Computed values

Compound  Symmetry  System  Method  Result
BiGeSbTe4  R3m, #160  2D slab, 1 layer  DFT-LDA  cleavage energy 0.41 J m-2
S5Se2Sn4Te  Cm, #8  neutral point defect V_S (site 3 of 4), 24-atom cell  PBE0@PBE  computed largest E_g near the Fermi energy 1.511 eV; computed HOMO-LUMO gap 1.511 eV
Cd3MgO4  Amm2, #38  (0 1 0)-oriented surface, 4.3 Å film  r²SCAN+D3(BJ)  computed band gap E_g 0.00 eV
Cd2SSe  R3m, #160  (11-20)-oriented surface, 6.3 Å film  GGA-PBE  EA 4.04 eV
ZrNbCN  R3m  neutral C vacancy, 28-atom cell, from the pure elements  GGA-PBEsol  formation energy E_f 1.38 eV
6R-lead iodide  -  2D slab, 2 layers  DFT-LDA  ionization energy 6.56 eV
monoclinic indium monoselenide  -  2D slab, 2 layers  SevenNet-l3i5+D3(BJ) (machine-learned potential)  cleavage energy 0.47 J m-2
Sb2S3 (antimony trisulfide)  C2/m, #12  2D slab, 3 layers  PBE+D3(BJ)  EA 4.87 eV